{"compound": "TaCrN2", "space_group": "No. 44", "method": "PW91", "magnetic moment [Bohr magnetons per atom]": 0.2}